Calculated properties

PBE gives the (10-10) surface of C14 zirconium dialuminide (No. 194) (4.6 Å slab) a surface energy of 1.64 J m-2.